With r2SCAN+rVV10, we obtain for Hf8InSi8Sb4Te4 (Cmmm) a net spin moment of 0.00 μB per atom.

With r2SCAN, we obtain for CdS2 (P-421m) a net spin moment of 0.00 μB per atom.